First-principles data

HSE06 run on Li2SrGeTe4 in I-42m finished: computed band gap = 0.74 eV
HSE06 run on Mg4Se3S in R3m finished: computed band gap = 3.69 eV
DD-r2SCANH with spin-orbit coupling run on Ag2BeSiSe4 in I-4 finished: computed band gap = 2.71 eV
DD-r2SCANH with spin-orbit coupling run on MgHgS2 in P-4m2 finished: computed band gap = 2.56 eV
r2SCANh run on Sc18WMo2O36 in P-3 finished: computed band gap = 3.67 eV
r2SCAN+rVV10 run on hcp Tc in P63/mmc finished: computed band gap = 0.00 eV; vs lab value: band gap 0 eV (hcp, a metal, no gap)
HSE06 run on SnGeO4 in Cmmm finished: computed band gap = 3.01 eV
HSE06 run on rubidium platinocyanide in Imma finished: computed band gap = 3.19 eV
r2SCAN+rVV10 run on β-zirconium nitride bromide finished: computed band gap = 1.73 eV
HSE06 run on AcBi3S6 in P21/m finished: computed band gap = 2.02 eV
r2SCAN run on CrB-type scandium monosilicide, spin polarization neglected finished: computed band gap = 0.00 eV; vs lab value: ScSi (Cmcm): band gap 0 eV (metallic, no gap)
DD-r2SCANH with spin-orbit coupling run on Ba2Sn3O8 in C2/m finished: computed band gap = 5.28 eV
HSE06 run on HgBeSe2 in Pna21 finished: computed band gap = 1.96 eV
HSE06 run on 2-manganese tetraphosphide in P-1 finished: computed band gap = 1.54 eV; vs lab value: MnP4 (monoclinic 8-layer (8L), C2/c): band gap 0.28 eV (single crystal, thermal gap, twice the resistivity activation energy, resistivity vs temperature)
an optimally tuned hybrid with spin-orbit coupling run on Zn4TeSe3 in R3m finished: computed band gap = 1.74 eV
r2SCAN run on monazite-type terbium(III) phosphate (remark: 4f levels left out) finished: computed band gap = 6.60 eV
r2SCAN+rVV10 run on Ca2Au2Bi in P4/mbm finished: computed band gap = 0.00 eV
r2SCAN run on SrCu3Al5 in Cmcm finished: computed band gap = 0.00 eV
HSE06 run on Ba2TiO4 in P21/c finished: computed band gap = 5.76 eV
r2SCANh run on Sm3Au3Sb4 in I-43d (remark: 4f levels left out) finished: computed band gap = 1.07 eV
HSE06 run on CaTm2Te4 in P2/m (remark: 4f levels left out) finished: computed band gap = 1.22 eV
HSE06 run on chalcopyrite LiGaTe2 in I-42d finished: computed band gap = 2.50 eV; vs lab value: band gap 2.41 eV (chalcopyrite, single crystal, 298 K)
r2SCAN run on titanium(IV) carbonate in P21/c, spin polarization neglected finished: computed band gap = 2.32 eV
HSE06 run on Ti3SnO8 in Cmmm finished: computed band gap = 3.42 eV